Relaxed structures from a DFT study of these cases:
- the Mn-O pair (Mn on Co's site and interstitial O) in Co (Fm-3m); 108-site supercell
- Mn on Co's site in Co (Fm-3m); 108-site supercell
- interstitial O in Co (Fm-3m); 108-site supercell

They can include metastable forms, forms that only their symmetry keeps from distorting, and reference structures, such as a clean host or a free molecule. Many lattices were held, and may come from another functional. Learned potentials proposed many of the starting structures, and made any amorphous part.

A supercell with Mn in place of Co and interstitial O (107 Co, 1 Mn and 1 O atoms, net moment 194 μB), relaxed in r2SCAN:
109
Lattice="0 -10.5386 0 -10.5386 0 0 0 0 -10.5386" pbc="T T T"
Mn 0 -8.782 -8.912
Co -7.019 -8.782 -8.807
Co -3.52 -8.782 -8.807
Co -8.736 -6.98 -8.804
Co -5.269 -7.019 -8.792
Co -1.802 -6.98 -8.804
Co -7.015 -5.259 -8.789
Co -3.523 -5.259 -8.789
Co 0 -5.263 -8.807
Co -8.776 -3.513 -8.792
Co -5.269 -3.513 -8.789
Co -1.763 -3.513 -8.792
Co -7.015 -1.767 -8.789
Co -3.523 -1.767 -8.789
Co 0 -1.763 -8.807
Co -8.736 -0.046 -8.804
Co -5.269 -0.006 -8.792
Co -1.802 -0.046 -8.804
Co -8.602 -8.782 -7.018
Co -5.269 -8.782 -7.029
Co -1.936 -8.782 -7.018
O 0 -8.782 -6.976
Co -7.006 -7.002 -7.024
Co -3.532 -7.002 -7.024
Co 0 -6.846 -7.018
Co -5.269 -5.255 -7.025
Co -8.758 -5.25 -7.024
Co -1.78 -5.25 -7.024
Co -7.012 -3.513 -7.025
Co -3.527 -3.513 -7.025
Co 0 -3.513 -7.029
Co -8.758 -1.776 -7.024
Co -5.269 -1.771 -7.025
Co -1.78 -1.776 -7.024
Co 0 -0.18 -7.018
Co -7.006 -0.024 -7.024
Co -3.532 -0.024 -7.024
Co -5.269 -7.016 -5.259
Co -7.018 -5.261 -5.263
Co -3.521 -5.261 -5.263
Co -8.773 -3.513 -5.259
Co -5.269 -3.513 -5.263
Co -1.766 -3.513 -5.259
Co -7.018 -1.765 -5.263
Co -3.521 -1.765 -5.263
Co -5.269 -0.009 -5.259
Co -7.006 -8.782 -5.247
Co -3.533 -8.782 -5.247
Co -8.757 -7.001 -5.245
Co -1.781 -7.001 -5.245
Co 0 -5.249 -5.247
Co 0 -1.777 -5.247
Co -8.757 -0.025 -5.245
Co -1.781 -0.025 -5.245
Co 0 -8.782 -5.081
Co -8.758 -8.782 -3.49
Co -5.269 -8.782 -3.504
Co -1.78 -8.782 -3.49
Co -7.015 -7.017 -3.507
Co -3.524 -7.017 -3.507
Co 0 -7.002 -3.49
Co -8.774 -5.258 -3.507
Co -5.269 -5.262 -3.51
Co -1.765 -5.258 -3.507
Co -7.019 -3.513 -3.51
Co -3.52 -3.513 -3.51
Co 0 -3.513 -3.504
Co -8.774 -1.768 -3.507
Co -5.269 -1.763 -3.51
Co -1.765 -1.768 -3.507
Co -7.015 -0.009 -3.507
Co -3.524 -0.009 -3.507
Co 0 -0.024 -3.49
Co -7.007 -8.782 -1.759
Co -3.531 -8.782 -1.759
Co -8.768 -7.011 -1.759
Co -5.269 -7.014 -1.761
Co -1.771 -7.011 -1.759
Co -7.018 -5.262 -1.759
Co -3.521 -5.262 -1.759
Co 0 -5.251 -1.759
Co -8.771 -3.513 -1.761
Co -5.269 -3.513 -1.759
Co -1.768 -3.513 -1.761
Co -7.018 -1.764 -1.759
Co -3.521 -1.764 -1.759
Co 0 -1.775 -1.759
Co -8.768 -0.014 -1.759
Co -5.269 -0.011 -1.761
Co -1.771 -0.014 -1.759
Co 0 -8.782 -1.737
Co -8.73 -8.782 -0.055
Co -1.808 -8.782 -0.055
Co 0 -6.974 -0.055
Co 0 -0.052 -0.055
Co -5.269 -8.782 -0.011
Co -7.015 -7.014 -0.013
Co -3.523 -7.014 -0.013
Co -8.77 -5.259 -0.013
Co -5.269 -5.26 -0.006
Co -1.768 -5.259 -0.013
Co -7.016 -3.513 -0.006
Co -3.522 -3.513 -0.006
Co 0 -3.513 -0.011
Co -8.77 -1.767 -0.013
Co -5.269 -1.766 -0.006
Co -1.768 -1.767 -0.013
Co -7.015 -0.012 -0.013
Co -3.523 -0.012 -0.013

A supercell with Mn in place of Co and interstitial O (107 Co, 1 Mn and 1 O atoms, net moment 194.1 μB), relaxed in r2SCAN:
109
Lattice="0 -10.5386 0 -10.5386 0 0 0 0 -10.5386" pbc="T T T"
Co -8.763 -7.007 -8.949
Co -7.012 -8.804 -8.804
Co -3.494 -8.789 -8.789
Mn -0.033 -8.815 -8.815
Co -5.25 -7.027 -8.804
Co -1.802 -6.99 -8.8
Co -3.517 -5.256 -8.792
Co -0.022 -5.256 -8.804
Co -7 -5.243 -8.806
Co -8.783 -3.493 -8.804
Co -5.264 -3.507 -8.789
Co -1.761 -3.503 -8.789
Co -7.012 -1.76 -8.792
Co -3.518 -1.761 -8.791
Co -0.007 -1.737 -8.789
Co -8.747 -0.046 -8.8
Co -5.259 -0.004 -8.789
Co -1.795 -0.039 -8.785
Co -8.763 -8.949 -7.007
Co -5.25 -8.804 -7.027
Co -1.802 -8.8 -6.99
O -8.785 -7.029 -7.029
Co -6.856 -7.027 -7.027
Co -3.515 -7.02 -7.02
Co -0.167 -7.007 -7.007
Co -5.253 -5.246 -7.026
Co -1.783 -5.242 -7.021
Co -8.784 -5.1 -7.027
Co -7.003 -3.497 -7.026
Co -3.517 -3.501 -7.024
Co -0.022 -3.493 -7.027
Co -8.777 -1.759 -7.02
Co -5.257 -1.761 -7.024
Co -1.774 -1.758 -7.02
Co -6.998 -0.026 -7.021
Co -3.515 -0.017 -7.02
Co -0.018 -0.046 -6.99
Co -3.517 -8.792 -5.256
Co -0.022 -8.804 -5.256
Co -3.516 -5.259 -5.259
Co -5.264 -3.508 -5.264
Co -1.766 -3.506 -5.259
Co -7.016 -1.76 -5.259
Co -3.516 -1.759 -5.259
Co -0.009 -1.76 -5.256
Co -5.262 -0.01 -5.259
Co -1.77 -0.013 -5.257
Co -7 -8.806 -5.243
Co -5.253 -7.026 -5.246
Co -1.783 -7.021 -5.242
Co -7.005 -5.249 -5.249
Co -0.024 -5.243 -5.243
Co -8.782 -3.497 -5.246
Co -8.777 -0.026 -5.242
Co -8.784 -7.027 -5.1
Co -8.783 -8.804 -3.493
Co -5.264 -8.789 -3.507
Co -1.761 -8.789 -3.503
Co -7.003 -7.026 -3.497
Co -3.517 -7.024 -3.501
Co -0.022 -7.027 -3.493
Co -5.264 -5.264 -3.508
Co -1.766 -5.259 -3.506
Co -8.782 -5.246 -3.497
Co -7.02 -3.508 -3.508
Co -3.516 -3.509 -3.509
Co -0.007 -3.507 -3.507
Co -8.781 -1.761 -3.501
Co -5.265 -1.76 -3.509
Co -1.764 -1.761 -3.507
Co -7.015 -0.01 -3.506
Co -3.517 -0.008 -3.507
Co -0.007 -0.004 -3.503
Co -7.012 -8.792 -1.76
Co -3.518 -8.791 -1.761
Co -8.777 -7.02 -1.759
Co -5.257 -7.024 -1.761
Co -1.774 -7.02 -1.758
Co -7.016 -5.259 -1.76
Co -3.516 -5.259 -1.759
Co -0.009 -5.256 -1.76
Co -8.781 -3.501 -1.761
Co -5.265 -3.509 -1.76
Co -1.764 -3.507 -1.761
Co -7.015 -1.759 -1.759
Co -3.515 -1.758 -1.758
Co -0.009 -1.761 -1.761
Co -8.776 -0.017 -1.758
Co -5.263 -0.008 -1.761
Co -1.766 -0.009 -1.758
Co -0.007 -8.789 -1.737
Co -8.747 -8.8 -0.046
Co -5.259 -8.789 -0.004
Co -1.795 -8.785 -0.039
Co -6.998 -7.021 -0.026
Co -3.515 -7.02 -0.017
Co -0.018 -6.99 -0.046
Co -5.262 -5.259 -0.01
Co -1.77 -5.257 -0.013
Co -8.777 -5.242 -0.026
Co -7.015 -3.506 -0.01
Co -3.517 -3.507 -0.008
Co -0.007 -3.503 -0.004
Co -8.776 -1.758 -0.017
Co -5.263 -1.761 -0.008
Co -1.766 -1.758 -0.009
Co -7.013 -0.013 -0.013
Co -3.514 -0.009 -0.009
Co -0.002 -0.039 -0.039

A supercell with Mn in place of Co and interstitial O (107 Co, 1 Mn and 1 O atoms, net moment 194.1 μB), relaxed in r2SCAN:
109
Lattice="0 -10.5386 0 -10.5386 0 0 0 0 -10.5386" pbc="T T T"
Co -3.496 -8.782 -8.956
Mn -10.505 -8.782 -8.813
Co -7.063 -8.782 -8.802
Co -8.753 -6.984 -8.79
Co -5.292 -7.008 -8.805
Co -1.762 -6.975 -8.807
Co -10.532 -5.275 -8.788
Co -7.028 -5.258 -8.787
Co -3.516 -5.251 -8.802
Co -8.784 -3.513 -8.79
Co -5.278 -3.513 -8.788
Co -1.747 -3.513 -8.79
Co -10.532 -1.751 -8.788
Co -7.028 -1.768 -8.787
Co -3.516 -1.775 -8.802
Co -1.762 -0.051 -8.807
Co -8.753 -0.041 -8.79
Co -5.292 -0.018 -8.805
Co -8.756 -8.782 -6.994
Co -5.442 -8.782 -7.025
O -3.521 -8.782 -7.033
Co -1.599 -8.782 -7.012
Co -10.522 -6.977 -6.997
Co -7.042 -7 -7.019
Co -3.511 -6.856 -7.021
Co -8.778 -5.254 -7.02
Co -5.289 -5.25 -7.023
Co -1.741 -5.247 -7.02
Co -10.526 -3.513 -7.028
Co -7.034 -3.513 -7.023
Co -3.517 -3.513 -7.024
Co -8.778 -1.772 -7.02
Co -5.289 -1.776 -7.023
Co -1.741 -1.779 -7.02
Co -3.511 -0.169 -7.021
Co -10.522 -0.049 -6.997
Co -7.042 -0.026 -7.019
Co -10.517 -8.782 -5.256
Co -8.778 -7.011 -5.257
Co -10.531 -5.259 -5.26
Co -7.031 -5.261 -5.26
Co -8.781 -3.513 -5.256
Co -5.278 -3.513 -5.26
Co -1.749 -3.513 -5.257
Co -10.531 -1.767 -5.26
Co -7.031 -1.765 -5.26
Co -8.778 -0.014 -5.257
Co -7.041 -8.782 -5.242
Co -5.291 -7.003 -5.244
Co -1.736 -6.999 -5.242
Co -3.514 -5.25 -5.247
Co -3.514 -1.775 -5.247
Co -5.291 -0.023 -5.244
Co -1.736 -0.027 -5.242
Co -3.51 -8.782 -5.103
Co -8.785 -8.782 -3.499
Co -5.287 -8.782 -3.498
Co -1.732 -8.782 -3.495
Co -10.531 -7.021 -3.504
Co -7.029 -7.017 -3.505
Co -3.517 -7.004 -3.496
Co -8.781 -5.26 -3.507
Co -5.276 -5.261 -3.506
Co -1.751 -5.259 -3.507
Co -10.534 -3.513 -3.507
Co -7.03 -3.513 -3.507
Co -3.514 -3.513 -3.501
Co -8.781 -1.766 -3.507
Co -5.276 -1.765 -3.506
Co -1.751 -1.767 -3.507
Co -10.531 -0.005 -3.504
Co -7.029 -0.009 -3.505
Co -3.517 -0.022 -3.496
Co -7.033 -8.782 -1.763
Co -3.516 -8.782 -1.761
Co -8.777 -7.012 -1.759
Co -5.278 -7.016 -1.761
Co -1.753 -7.011 -1.76
Co -10.534 -5.259 -1.76
Co -7.029 -5.262 -1.758
Co -3.516 -5.255 -1.759
Co -8.78 -3.513 -1.76
Co -5.278 -3.513 -1.758
Co -1.751 -3.513 -1.76
Co -10.534 -1.767 -1.76
Co -7.029 -1.764 -1.758
Co -3.516 -1.771 -1.759
Co -8.777 -0.014 -1.759
Co -5.278 -0.01 -1.761
Co -1.753 -0.014 -1.76
Co -10.527 -8.782 -1.741
Co -1.764 -8.782 -0.051
Co -8.753 -8.782 -0.045
Co -5.292 -8.782 -0.017
Co -10.533 -6.986 -0.038
Co -7.031 -7.015 -0.012
Co -3.516 -7.001 -0.025
Co -8.777 -5.26 -0.01
Co -5.276 -5.259 -0.008
Co -1.757 -5.257 -0.014
Co -10.534 -3.513 -0.002
Co -7.026 -3.513 -0.006
Co -3.519 -3.513 -0.013
Co -8.777 -1.766 -0.01
Co -5.276 -1.766 -0.008
Co -1.757 -1.768 -0.014
Co -10.533 -0.04 -0.038
Co -7.031 -0.011 -0.012
Co -3.516 -0.025 -0.025

A supercell with Mn in place of Co and interstitial O (107 Co, 1 Mn and 1 O atoms, net moment 193.8 μB), relaxed in r2SCAN:
109
Lattice="0 -10.5386 0 -10.5386 0 0 0 0 -10.5386" pbc="T T T"
Co -1.928 -6.854 -9.037
Mn -10.517 -8.804 -8.804
Co -7.037 -8.785 -8.785
Co -3.528 -8.806 -8.806
Co -8.726 -6.982 -8.801
Co -5.264 -7.027 -8.788
Co -10.515 -5.254 -8.806
Co -7.01 -5.258 -8.792
Co -3.559 -5.224 -8.796
Co -8.775 -3.506 -8.793
Co -5.282 -3.5 -8.79
Co -1.755 -3.518 -8.788
Co -7.025 -1.757 -8.788
Co -3.525 -1.772 -8.792
Co -10.536 -1.745 -8.785
Co -1.801 -0.056 -8.801
Co -8.748 -0.034 -8.781
Co -5.277 -0.007 -8.793
O -1.042 -7.74 -7.74
Co -8.726 -8.801 -6.982
Co -5.264 -8.788 -7.027
Co -7.02 -7.017 -7.017
Co -3.533 -7.014 -7.014
Co -5.27 -5.263 -7.022
Co -8.714 -5.2 -7.019
Co -1.768 -5.249 -7.014
Co -10.533 -3.518 -7.027
Co -7.005 -3.498 -7.021
Co -3.519 -3.512 -7.022
Co -8.767 -1.768 -7.019
Co -5.284 -1.777 -7.021
Co -1.765 -1.762 -7.017
Co -10.52 -0.056 -6.982
Co -3.582 -0.068 -7.019
Co -7.014 -0.015 -7.019
Co -1.928 -9.037 -6.854
Co -10.283 -6.854 -6.854
Co -10.515 -8.806 -5.254
Co -7.01 -8.792 -5.258
Co -5.27 -7.022 -5.263
Co -7.008 -5.254 -5.254
Co -3.515 -5.267 -5.267
Co -8.765 -3.5 -5.252
Co -5.27 -3.512 -5.263
Co -1.76 -3.512 -5.263
Co -10.528 -1.772 -5.258
Co -7.021 -1.761 -5.258
Co -3.528 -1.774 -5.254
Co -8.765 -0.017 -5.26
Co -5.282 -0.017 -5.252
Co -3.559 -8.796 -5.224
Co -8.714 -7.019 -5.2
Co -1.768 -7.014 -5.249
Co -10.524 -5.224 -5.224
Co -1.763 -0.068 -5.2
Co -8.775 -8.793 -3.506
Co -5.282 -8.79 -3.5
Co -1.755 -8.788 -3.518
Co -10.533 -7.027 -3.518
Co -7.005 -7.021 -3.498
Co -3.519 -7.022 -3.512
Co -8.765 -5.252 -3.5
Co -5.27 -5.263 -3.512
Co -1.76 -5.263 -3.512
Co -10.531 -3.5 -3.5
Co -7.02 -3.508 -3.508
Co -3.519 -3.512 -3.512
Co -8.774 -1.76 -3.504
Co -5.274 -1.762 -3.508
Co -1.761 -1.777 -3.498
Co -10.527 -0.007 -3.506
Co -7.022 -0.008 -3.504
Co -3.53 -0.017 -3.5
Co -7.025 -8.788 -1.757
Co -3.525 -8.792 -1.772
Co -8.767 -7.019 -1.768
Co -5.284 -7.021 -1.777
Co -1.765 -7.017 -1.762
Co -10.528 -5.258 -1.772
Co -7.021 -5.258 -1.761
Co -3.528 -5.254 -1.774
Co -8.774 -3.504 -1.76
Co -5.274 -3.508 -1.762
Co -1.761 -3.498 -1.777
Co -10.532 -1.757 -1.757
Co -7.025 -1.758 -1.758
Co -3.524 -1.761 -1.761
Co -8.774 -0.008 -1.755
Co -5.278 -0.008 -1.76
Co -1.763 -0.015 -1.768
Co -10.536 -8.785 -1.745
Co -1.801 -8.801 -0.056
Co -10.52 -6.982 -0.056
Co -3.582 -7.019 -0.068
Co -1.763 -5.2 -0.068
Co -8.748 -8.781 -0.034
Co -5.277 -8.793 -0.007
Co -7.014 -7.019 -0.015
Co -8.765 -5.26 -0.017
Co -5.282 -5.252 -0.017
Co -10.527 -3.506 -0.007
Co -7.022 -3.504 -0.008
Co -3.53 -3.5 -0.017
Co -8.774 -1.755 -0.008
Co -5.278 -1.76 -0.008
Co -1.763 -1.768 -0.015
Co -7.027 -0.008 -0.008
Co -3.522 -0.017 -0.017
Co -0.001 -0.034 -0.034
